First-principles data

| formula | space group | case | functional | remark | surface energy [J/m2] |
|---|---|---|---|---|---|
| hafnium zirconium vanadium nitride HfZrVN$_{3}$ | Imm2, orthorhombic | (010)-oriented surface, 4.4 Å film | DFT-PBEsol | - | 1.5 |
| Rb$_{2}$TiCl$_{4}$Br$_{2}$(100) | I4/mmm, tetragonal | 7.1 Å film | PET-OMat-S (machine-learned potential) | - | 0.1 |
| La$_{3}$RhNi$_{2}$Sn$_{3}$ intermetallic | P$\bar{6}$2m, hexagonal | (10$\bar{1}$0)-oriented surface, 6.4 Å film | HISS | doubtful: it includes the strain energy of another functional's geometry | 1.2 |
| ScZnIn intermetallic | P6$_{3}$mc, hexagonal | (11$\bar{2}$0)-oriented surface, 4.5 Å film | BEEF-vdW | doubtful: it includes the strain energy of another functional's geometry | 1.0 |